| Crystal | Functional | Calculated electronic band gap [eV] |
|---|---|---|
| layered hexagonal MgMoN2 | rSCAN | 0.85 |